{"formula": "Al₂Zn₇", "sg": "P3̄1m", "xc": "DFT (r2SCAN)", "bulk modulus [GPa]": 89}